Calculated properties

r²SCAN+rVV10 with HSE06 band edges gives a terbium dopant on a platinum site in PtOF2 (Pca21) (equilibrated with the crystal's decomposition phases) (remark: further charges may be stable) a formation energy with Fermi level at valence band top (charge -1) of 4.66 eV.
r²SCAN with HSE06 band edges gives P vacancy in ZnAlPSe (R3m) (in the growth that favours it most) (remark: further charges may be stable) a formation energy with Fermi level at valence band top (charge -3) of 9.69 eV.